First-principles data

Experimentally, Co2VO4 (spinel, Fd-3m) has a saturation moment per atom of 0.03 μB (4 K). We ran r2SCAN+U on Co2VO4 [I41/amd] and found that its Js is 0.79 T and its min(E_non-FM) − EFM is 8 meV per magnetic atom.